Calculated properties

Ba2SeH2 (I4/mmm, no. 139), uniaxial strain ε = +0.8% along [100] / HSE06 hybrid DFT / volume: 24.3 Å³ per atom